Calculated properties

| formula | symmetry | system | theory | remark | electron effective mass [electron masses] |
|---|---|---|---|---|---|
| AlBN2 | No. 25 | at 2 GPa | GLLB-SC | - | 0.48 |
| Cs3Cl2Br | No. 71 | -3.6% uniaxial strain along [100] | PBEsol | - | 0.39 |
| ordered Sn0.2Si0.8C | No. 44 | - | PBE+D3(BJ) | - | 0.29 |
| tetragonal barium peroxide | No. 139 | - | optB88-vdW | - | 0.56 |
| Ge2N2O | Cmc21 | - | PBEsol | - | 0.32 |
| cesium tetrachloromercurate (Cs2HgCl4) | No. 4 | -0.8% biaxial strain in the (010) plane | PBEsol | - | 0.63 |
| Li2CaSi2O6 | No. 148 | - | LDA | - | 0.49 |
| ordered In0.5Ga1.5O3 | No. 8 | +3% biaxial strain in the (010) plane | PBE | - | 0.19 |
| Sc3In3AlN7 | No. 8 | +3% biaxial strain in the (001) plane, other dimensions held | r2SCAN | - | 0.20 |
| Na2CdSe2O6 | No. 166 | - | PBE | - | 0.62 |
| ordered Bi2S1.5Te1.5 | No. 10 | - | r²SCAN+D3(BJ) | - | 0.29 |
| zirconium silicate (ZrSiO4) | No. 216 | - | r2SCAN | - | 0.66 |
| ordered AlSe0.75S0.25 | No. 156 | on the lattice of Ga4Se3S | rev-vdW-DF2 | - | 0.55 |
| GeSi11 | No. 8 | - | PBEsol | doubtful: the gap is so narrow that the bands may be inverted | 0.27 |
| Cs2AgSbCl6 double perovskite | Fm-3m | +1.8% shear strain between [110] and [001] | BLYP | doubtful | 0.37 |
| Li2TiMoO6 | No. 148 | - | PBE+U | - | 0.56 |
| ordered Zr0.25Hf0.75O2 | No. 65 | +1.8% shear strain between [001] and [100] | PBE | - | 0.87 |
| Pb3GeSSe2Te | - | sheet, +0.75% uniaxial strain along a shortest lattice vector | PBEsol | - | 0.14 |
| perovskite mercury titanate | No. 167 | +2% uniaxial strain along [1-100] | PBEsol | - | 0.43 |
| GeSi2O6 | No. 5 | +1% biaxial strain in the (100) plane | PBE | - | 0.55 |
| Zr3Si3N8 | No. 146 | +1% uniaxial strain along [0001], other dimensions held | PBE | - | 0.95 |
| delafossite CuRhO2 | No. 166 | +0.8% uniaxial strain along [1-100] | optB88-vdW | doubtful | 0.56 |
| AlB3P4 | No. 187 | - | r²SCAN+rVV10 | - | 0.31 |
| ordered AlP0.8As0.2 | No. 44 | - | PBEsol | doubtful | 0.31 |
| GeCrTe3 | - | sheet, +3.6% biaxial strain in its plane | LDA | - | 0.67 |
| MgGeO2 | No. 99 | - | PBE+D3(BJ) | - | 0.76 |
| MgHgZn6S8 | No. 156 | - | TPSS | - | 0.22 |
| Ge2Si | No. 119 | +1% biaxial strain in the (110) plane | r2SCAN | - | 0.26 |
| Pb2SnTiO6 | Pmm2 | - | PBE | - | 0.60 |
| InBN2 | P3m1 | - | PBEsol | - | 0.17 |
| lead magnesium niobate (Pb3MgNb2O9) | No. 164 | - | PBE | - | 0.32 |
| Bi2Te2S | - | 2D slab | PBE | - | 0.10 |